r2SCAN run on orthorhombic HgMg2S3 (Fdd2, No. 43), neutral Hg vacancy defect, Hg-rich growth conditions finished: defect formation energy = 3.20 eV
r2SCAN run on cubic Zn3Sb4O6F6 (I-43m, No. 217), neutral F vacancy defect, F-rich growth conditions finished: defect formation energy = 5.35 eV
r2SCAN run on Sr3YRhO6 (R-3c), neutral Sr vacancy, Sr-rich finished: defect formation energy = 6.96 eV
r2SCAN run on hexagonal Sn6Fe6Sc (P6/mmm, No. 191), neutral Sn vacancy defect, Wyckoff position 2e at (0, 0, 0.33), Sn-rich limit (remark: ends as Sc on Sn's site beside a vacancy of Sc) finished: defect formation energy = 1.32 eV
r²SCAN+rVV10 run on MgCd4S5 (R3m), neutral S vacancy, site 3a at 0 0 0.15, S-rich finished: defect formation energy = 2.87 eV
r2SCAN run on rhombohedral Zn15Cu2Ca2 (R-3m, No. 166), neutral Zn vacancy defect, at (0.29, 0, 0), Wyckoff 18f, μ_Zn at the Zn-rich limit finished: defect formation energy = 0.83 eV
r2SCAN run on triclinic Zn2Ba2B6O13 (P-1, No. 2), neutral O vacancy defect, O-rich chemical potentials, position 2i, (x, y, z) = (0.47, 0.87, 0.42) finished: defect formation energy = 5.38 eV
r²SCAN+rVV10 run on massicot (PbO), neutral Pb vacancy defect, Pb-rich growth conditions finished: defect formation energy = 4.72 eV
r2SCAN run on hexagonal Fe3Sc2Si (P6_3/mmc, No. 194), neutral Si vacancy defect, Si-rich growth conditions finished: defect formation energy = 4.13 eV
r2SCAN run on hexagonal Ba3Ti3O12B2 (P-62m, No. 189), neutral Ba vacancy defect, Ba-rich growth conditions finished: defect formation energy = 9.05 eV
r2SCAN run on GdInO3 (P63cm), neutral O vacancy, site 4b at 1/3 2/3 0.25, O-rich finished: defect formation energy = 4.05 eV
r2SCAN run on chalcopyrite ZnGeP2 (I-42d), neutral Ge vacancy, Ge-rich (remark: ends as P on Ge's site beside a vacancy of P) finished: defect formation energy = 2.16 eV
r2SCAN run on rock salt CrN, neutral Cr vacancy defect, Cr-rich growth conditions finished: defect formation energy = 3.72 eV
r2SCAN run on Ti3SiC2 MAX phase, neutral Si vacancy defect, Si-rich growth conditions finished: defect formation energy = 2.00 eV
r2SCAN run on monoclinic Sc2Se2S (C2/m, No. 12), neutral Se vacancy defect, Se-rich growth conditions finished: defect formation energy = 3.56 eV
r2SCAN run on monoclinic MoGd2O6 (C2/c, No. 15), neutral Gd vacancy defect, Wyckoff position 4e at (0, 0.63, 0.25), Gd-rich limit finished: defect formation energy = 11.12 eV
r2SCAN run on ZnAl2GeN4 (I-42m), neutral Zn vacancy, Zn-rich finished: defect formation energy = 5.44 eV
r2SCAN run on monoclinic TeSeO4 (Cc, No. 9), neutral O vacancy defect, 4a position, fractional coordinates 0.31, 0.11, 0.31, oxygen-rich environment finished: defect formation energy = 2.22 eV
r2SCAN run on orthorhombic Ti3Ca4O10 (Pbca, No. 61), neutral O vacancy defect, Wyckoff position 8c at (0.07, 0.52, 0.57), O-rich limit finished: defect formation energy = 5.39 eV
r2SCAN run on orthorhombic IrRu3O8 (Immm, No. 71), neutral O vacancy defect, Wyckoff 8n, x = 0.25, y = 0.19, z = 0, oxygen-rich growth finished: defect formation energy = 3.92 eV
r2SCAN run on Nb4O5 (P42/nmc), neutral Nb vacancy, Nb-rich finished: defect formation energy = 4.15 eV
r²SCAN+U run on rhombohedral BiFeO3 (R3c), neutral Fe vacancy, Fe-rich finished: defect formation energy = 6.39 eV
r²SCAN+U run on double perovskite Ba2NiMoO6 (Fm-3m), neutral O vacancy, O-rich finished: defect formation energy = 4.77 eV
r²SCAN+U run on orthorhombic VSb2O5 (Pnma, No. 62), neutral Sb vacancy defect, Sb-rich growth conditions finished: defect formation energy = 2.75 eV
r2SCAN run on tetragonal ordered PbZr0.5Ti0.5O3 (P4mm, No. 99), neutral O vacancy defect, 4d position, fractional coordinates 0.26, 0.26, 0.35, O-rich chemical potential finished: defect formation energy = 5.35 eV
r2SCAN run on PdIrTeO6 (P-31c), neutral Te vacancy, Te-rich finished: defect formation energy = 4.46 eV
r2SCAN run on CrB-type MoB, neutral Mo vacancy defect, Mo-rich growth conditions finished: defect formation energy = 2.16 eV
r2SCAN run on triclinic BiGd3O7 (P-1, No. 2), neutral O vacancy defect, O-rich chemical potentials, position 2i, (x, y, z) = (0.29, 0.07, 0.51) finished: defect formation energy = 1.68 eV
r2SCAN run on tetragonal Zr3SiO8 (I-42m, No. 121), neutral O vacancy defect, O-rich chemical potentials, position 8i, (x, y, z) = (0.2, 0.2, 0.42) finished: defect formation energy = 6.26 eV
r²SCAN+rVV10 run on rhombohedral Tc3Th8Te4S (R-3m, No. 166), neutral Tc vacancy defect, Tc-rich growth conditions finished: defect formation energy = 1.00 eV
r2SCAN run on Hf2Al (I4/mcm), neutral Al vacancy, Al-rich finished: defect formation energy = 2.41 eV
r²SCAN+rVV10 run on cubic Bi3Sr (Pm-3m, No. 221), neutral Sr vacancy defect, Sr-rich growth conditions finished: defect formation energy = 2.81 eV